Computed values

PBE predicts that Sr2TaSnO6 in P4/mmm (at 4.5 GPa) (remark: doubtful) has a N(E) within ~0.2 eV of EF of 0.180 states/eV per atom.

r²SCAN predicts that Ga4Fe in Im-3m (remark: doubtful) has a N(E) within ~0.4 eV of EF of 0.667 states/eV per atom.

MACE-MPA-0 (machine-learned potential) predicts that RuCu2Co3 in P3m1 has a formation energy from the elements of 0.11 eV per atom.

MACE-MPA-0 (machine-learned potential) gives Pb5Hf4ZrO15 in Cmm2 a lowest zone-center optical phonon frequency (negative if imaginary) of -59.57 1/cm.